DFT results

reaction Ni(acac)2(g) + 5 AlH(CH3)2(g) → NiAl3(s) + 2 Al(acac)(CH3)2(g) + 5/2 H2(g) + 6 CH3(g), acac: acetylacetonate | optB88-vdW//rev-vdW-DF2 (remark: this method missed its lab check, putting depositions too far uphill) | electronic contribution to the reaction energy 2.53 eV | Gibbs free energy change at 200 °C for gaseous reactants and products each at 1 bar 0.01 eV | Gibbs free energy change at 300 °C for gaseous reactants and products each at 1 bar -0.44 eV | Gibbs free energy change at 400 °C for gaseous reactants and products each at 1 bar -0.88 eV
reaction Co(acac)2(g) + Si2H6(g) → Co(s) + 2 SiH3OC(CH3)(CHC(CH3)(O))(g), acac: acetylacetonate | rev-vdW-DF2 (remark: this method missed its lab check, putting depositions too far uphill) | electronic contribution to the reaction energy -1.20 eV | Gibbs free energy change at 200 °C for gaseous reactants and products each at 1 bar -1.24 eV | Gibbs free energy change at 300 °C for gaseous reactants and products each at 1 bar -1.26 eV | Gibbs free energy change at 400 °C for gaseous reactants and products each at 1 bar -1.28 eV
5 Ti(CH3CH(CH3)O)4(g) + 3 Si2H6(g) → Ti5Si3(s) + 20 CH3C(CH3)O(g) + 13 H2(g) + 3 SiH4(g) | optB88-vdW//rev-vdW-DF2 (remark: this method missed its lab check, putting depositions too far uphill) | electronic contribution to the reaction energy 30.55 eV | Gibbs free energy change at 200 °C for gaseous reactants and products each at 1 bar 6.84 eV | Gibbs free energy change at 300 °C for gaseous reactants and products each at 1 bar 2.66 eV | Gibbs free energy change at 400 °C for gaseous reactants and products each at 1 bar -1.51 eV
reaction Co(acac)3(g) + 2 SiH4(g) → CoSi2(s) + 3 CH3CCH(g) + 6 CO(g) + 17/2 H2(g), acac: acetylacetonate | rev-vdW-DF2 (remark: this method missed its lab check, putting depositions too far uphill) | electronic contribution to the reaction energy 13.25 eV | Gibbs free energy change at 200 °C for gaseous reactants and products each at 1 bar 1.38 eV | Gibbs free energy change at 300 °C for gaseous reactants and products each at 1 bar -0.72 eV | Gibbs free energy change at 400 °C for gaseous reactants and products each at 1 bar -2.82 eV
reaction Pt(CH3)3Cp(g) + 23 O3(g) → Pt(s) + 8 CO2(g) + 23 O2(g) + 7 H2O(g) | r²SCAN+rVV10//rev-vdW-DF2 (remark: this method missed its lab check, putting depositions too far uphill) | electronic contribution to the reaction energy -90.31 eV | Gibbs free energy change at 200 °C for gaseous reactants and products each at 1 bar -99.29 eV | Gibbs free energy change at 300 °C for gaseous reactants and products each at 1 bar -101.26 eV | Gibbs free energy change at 400 °C for gaseous reactants and products each at 1 bar -103.17 eV
reaction Ni(acac)2(g) + CH3OH(g) → Ni(s) + 2 Hacac(g) + HCHO(g), Hacac: acetylacetone (enol), acac: acetylacetonate | rev-vdW-DF2 (remark: this method missed its lab check, putting depositions too far uphill) | electronic contribution to the reaction energy 0.61 eV | Gibbs free energy change at 200 °C for gaseous reactants and products each at 1 bar -0.41 eV | Gibbs free energy change at 300 °C for gaseous reactants and products each at 1 bar -0.58 eV | Gibbs free energy change at 400 °C for gaseous reactants and products each at 1 bar -0.76 eV
reaction Ni(iPr-dad)2(g) + Al(CH3)3(g) + 3/2 H2(g) → NiAl(s) + 2 iPr-dad(g) + 3 CH4(g), iPr-dad: 1,4-diisopropyl-1,4-diazabutadiene | rev-vdW-DF2 (remark: this method missed its lab check, putting depositions too far uphill) | electronic contribution to the reaction energy -2.49 eV | Gibbs free energy change at 200 °C for gaseous reactants and products each at 1 bar -3.39 eV | Gibbs free energy change at 300 °C for gaseous reactants and products each at 1 bar -3.61 eV | Gibbs free energy change at 400 °C for gaseous reactants and products each at 1 bar -3.82 eV
reaction TiCpCl3(g) + 7 SiH3Cl(g) → TiSi2(s) + CpH(g) + 5 SiCl2(g) + 10 H2(g) | optB88-vdW//rev-vdW-DF2 (remark: this method missed its lab check, putting depositions too far uphill) | electronic contribution to the reaction energy 7.63 eV | Gibbs free energy change at 200 °C for gaseous reactants and products each at 1 bar 2.38 eV | Gibbs free energy change at 300 °C for gaseous reactants and products each at 1 bar 1.40 eV | Gibbs free energy change at 400 °C for gaseous reactants and products each at 1 bar 0.42 eV
reaction 5 MoH2Cp2(g) + 9 SiH2Cl2(g) → Mo5Si3(s) + 10 CpH(g) + 6 SiHCl3(g) + 6 H2(g) | rev-vdW-DF2 (remark: this method missed its lab check, putting depositions too far uphill) | electronic contribution to the reaction energy -2.81 eV | Gibbs free energy change at 200 °C for gaseous reactants and products each at 1 bar -8.02 eV | Gibbs free energy change at 300 °C for gaseous reactants and products each at 1 bar -9.13 eV | Gibbs free energy change at 400 °C for gaseous reactants and products each at 1 bar -10.22 eV
the reaction 13/2 ScSi(s) + ScCp3(g) → 15/2 ScH2(s) + 13/2 SiC(s) + 17/2 C(s) | optB88-vdW//rev-vdW-DF2 (remark: this method missed its lab check, putting depositions too far uphill) | electronic contribution to the reaction energy -9.42 eV | Gibbs free energy change at 200 °C for gaseous reactants and products each at 1 bar -8.66 eV | Gibbs free energy change at 300 °C for gaseous reactants and products each at 1 bar -8.22 eV | Gibbs free energy change at 400 °C for gaseous reactants and products each at 1 bar -7.78 eV
the reaction MoH2Cp2(g) + 4 SiHCl3(g) → MoSi2(s) + 2 SiCl4(g) + 5 C2H2(g) + H2(g) + 4 HCl(g) | optB88-vdW//rev-vdW-DF2 (remark: this method missed its lab check, putting depositions too far uphill) | electronic contribution to the reaction energy 12.46 eV | Gibbs free energy change at 200 °C for gaseous reactants and products each at 1 bar 6.99 eV | Gibbs free energy change at 300 °C for gaseous reactants and products each at 1 bar 5.97 eV | Gibbs free energy change at 400 °C for gaseous reactants and products each at 1 bar 4.94 eV
reaction Rh(MeCp)(chd)(g) + 33/4 CH3OH(g) → Rh(s) + 33/4 CO(g) + 12 CH4(g), chd: 1,3-cyclohexadiene | rev-vdW-DF2 (remark: this method missed its lab check, putting depositions too far uphill) | electronic contribution to the reaction energy -0.06 eV | Gibbs free energy change at 200 °C for gaseous reactants and products each at 1 bar -8.62 eV | Gibbs free energy change at 300 °C for gaseous reactants and products each at 1 bar -10.15 eV | Gibbs free energy change at 400 °C for gaseous reactants and products each at 1 bar -11.67 eV
reaction Ir(hfac)(CO)2(g) + chd(g) → Ir(s) + 7/6 C6H6(g) + 2 CF3CHO(g) + 2 CO(g), chd: 1,3-cyclohexadiene, hfac: hexafluoroacetylacetonate | RPBE//rev-vdW-DF2 (remark: this method missed its lab check, putting depositions too far uphill) | electronic contribution to the reaction energy 1.40 eV | Gibbs free energy change at 200 °C for gaseous reactants and products each at 1 bar -1.33 eV | Gibbs free energy change at 300 °C for gaseous reactants and products each at 1 bar -1.84 eV | Gibbs free energy change at 400 °C for gaseous reactants and products each at 1 bar -2.35 eV
the reaction Cu(hfac)(vtms)(g) + 1/2 AlH3(N(CH3)3)(g) → Cu(s) + 1/2 AlH2(hfac)(g) + 1/2 Hhfac(g) + vtms(g) + 1/2 N(CH3)3(g), Hhfac: hexafluoroacetylacetone (enol), hfac: hexafluoroacetylacetonate, vtms: vinyltrimethylsilane, SiC5H12 | optB88-vdW//rev-vdW-DF2 (remark: this method missed its lab check, putting depositions too far uphill) | electronic contribution to the reaction energy -0.43 eV | Gibbs free energy change at 200 °C for gaseous reactants and products each at 1 bar -1.29 eV | Gibbs free energy change at 300 °C for gaseous reactants and products each at 1 bar -1.46 eV | Gibbs free energy change at 400 °C for gaseous reactants and products each at 1 bar -1.63 eV
reaction NiCl2(g) → NiCl2(s) | r²SCAN+rVV10//rev-vdW-DF2 (remark: this method missed its lab check, putting depositions too far uphill) | electronic contribution to the reaction energy -2.61 eV | Gibbs free energy change at 200 °C for gaseous reactants and products each at 1 bar -1.61 eV | Gibbs free energy change at 300 °C for gaseous reactants and products each at 1 bar -1.41 eV | Gibbs free energy change at 400 °C for gaseous reactants and products each at 1 bar -1.22 eV
the reaction Mo(C6H6)2(g) + 12 O2(g) → Mo(s) + 12 CO2(g) + 6 H2(g) | optB88-vdW//rev-vdW-DF2 (remark: this method missed its lab check, putting depositions too far uphill) | electronic contribution to the reaction energy -48.91 eV | Gibbs free energy change at 200 °C for gaseous reactants and products each at 1 bar -52.28 eV | Gibbs free energy change at 300 °C for gaseous reactants and products each at 1 bar -52.84 eV | Gibbs free energy change at 400 °C for gaseous reactants and products each at 1 bar -53.43 eV
the reaction Ru(C2H5)Cp(CO)2(g) + 14 H2O(g) → Ru(s) + 7 CO2(g) + 2 CO(g) + 19 H2(g) | r²SCAN+rVV10//rev-vdW-DF2 (remark: this method missed its lab check, putting depositions too far uphill) | electronic contribution to the reaction energy 9.87 eV | Gibbs free energy change at 200 °C for gaseous reactants and products each at 1 bar -0.44 eV | Gibbs free energy change at 300 °C for gaseous reactants and products each at 1 bar -1.86 eV | Gibbs free energy change at 400 °C for gaseous reactants and products each at 1 bar -3.34 eV
reaction 5 W(s) + W(CH3)6(g) → 6 WC(s) + 9 H2(g) | RPBE//rev-vdW-DF2 (remark: this method missed its lab check, putting depositions too far uphill) | electronic contribution to the reaction energy -1.57 eV | Gibbs free energy change at 200 °C for gaseous reactants and products each at 1 bar -7.30 eV | Gibbs free energy change at 300 °C for gaseous reactants and products each at 1 bar -8.13 eV | Gibbs free energy change at 400 °C for gaseous reactants and products each at 1 bar -8.98 eV
reaction WOCl4(g) + 3/2 chd(g) → W(s) + 4/3 C6H6(g) + CO(g) + 4 HCl(g), chd: 1,3-cyclohexadiene | rev-vdW-DF2 (remark: this method missed its lab check, putting depositions too far uphill) | electronic contribution to the reaction energy 2.74 eV | Gibbs free energy change at 200 °C for gaseous reactants and products each at 1 bar -0.18 eV | Gibbs free energy change at 300 °C for gaseous reactants and products each at 1 bar -0.69 eV | Gibbs free energy change at 400 °C for gaseous reactants and products each at 1 bar -1.21 eV
the reaction Mo(CO)6(g) + N2H4(g) → MoN(s) + 6 CO(g) + 1/2 H2(g) + NH3(g) | r²SCAN+rVV10//rev-vdW-DF2 (remark: this method missed its lab check, putting depositions too far uphill) | electronic contribution to the reaction energy 3.03 eV | Gibbs free energy change at 200 °C for gaseous reactants and products each at 1 bar -1.11 eV | Gibbs free energy change at 300 °C for gaseous reactants and products each at 1 bar -1.87 eV | Gibbs free energy change at 400 °C for gaseous reactants and products each at 1 bar -2.62 eV
reaction 3/2 ZrSi2(s) + Si2Cl6(g) → 5 Si(s) + 3/2 ZrCl4(g) | rev-vdW-DF2 (remark: this method missed its lab check, putting depositions too far uphill) | electronic contribution to the reaction energy -1.03 eV | Gibbs free energy change at 200 °C for gaseous reactants and products each at 1 bar -1.48 eV | Gibbs free energy change at 300 °C for gaseous reactants and products each at 1 bar -1.57 eV | Gibbs free energy change at 400 °C for gaseous reactants and products each at 1 bar -1.66 eV
overall reaction ZrF4(g) + (4/3) Si3H8(g) = ZrSi2(s) + 2 SiF2(g) + (16/3) H2(g) | r²SCAN+rVV10//rev-vdW-DF2 (remark: this method missed its lab check, putting depositions too far uphill) | electronic contribution to the reaction energy 2.22 eV | Gibbs free energy change at 200 °C for gaseous reactants and products each at 1 bar -0.63 eV | Gibbs free energy change at 300 °C for gaseous reactants and products each at 1 bar -1.16 eV | Gibbs free energy change at 400 °C for gaseous reactants and products each at 1 bar -1.69 eV
reaction TaI5(g) + (CH3)2NNH2(g) → TaN(s) + HCN(g) + 2 H2(g) + 5/2 I2(g) + CH3(g) | rev-vdW-DF2 (remark: this method missed its lab check, putting depositions too far uphill) | electronic contribution to the reaction energy 3.90 eV | Gibbs free energy change at 200 °C for gaseous reactants and products each at 1 bar 0.34 eV | Gibbs free energy change at 300 °C for gaseous reactants and products each at 1 bar -0.25 eV | Gibbs free energy change at 400 °C for gaseous reactants and products each at 1 bar -0.84 eV
reaction Cu(acac)2(g) + 3 Al(C2H5)3(g) → CuAl(s) + 2 Al(C2H5)2(acac)(g) + 5 C2H4(g) + 5/2 H2(g), acac: acetylacetonate | RPBE//rev-vdW-DF2 (remark: this method missed its lab check, putting depositions too far uphill) | electronic contribution to the reaction energy -1.15 eV | Gibbs free energy change at 200 °C for gaseous reactants and products each at 1 bar -4.92 eV | Gibbs free energy change at 300 °C for gaseous reactants and products each at 1 bar -5.57 eV | Gibbs free energy change at 400 °C for gaseous reactants and products each at 1 bar -6.21 eV